Simulation summary

Within r2SCAN+U, orthorhombic copper germanate (space group Pmma) is found to have a net magnetic moment of 0.00 μB/atom. trigonal Ti4Fe7O18 (space group P3) was studied in r2SCAN+U, where its bulk modulus equals 169 GPa. Within r2SCAN meta-GGA, orthorhombic BaLi2Ge (space group Pmmn) is found to have a formation energy of -0.48 eV/atom. Within r2SCAN+U, Al2Ti3O5 (space group C2/c) is found to have a volume of 10.2 Å³/atom. triclinic RuSr2IO6 (space group P-1) was studied in r2SCAN+rVV10, where its volume equals 15.4 Å³/atom. Within r2SCAN meta-GGA, the monoclinic AlBe3Mn12Nb8 (110) surface (space group P2/m) is found to have a surface energy of 2.41 J/m2. monoclinic VPt2O7 (space group Cc) (no spin) was studied in r2SCAN+rVV10, where its formation energy equals -1.22 eV/atom. Within r2SCAN meta-GGA, ThMn2Ga2 (space group I4/mmm) is found to have a density of 8.32 g/cm³, an energy above competing phases of -29 meV/atom, a cohesive energy of 4.09 eV/atom and a states at Fermi level of 0.42 per eV per atom.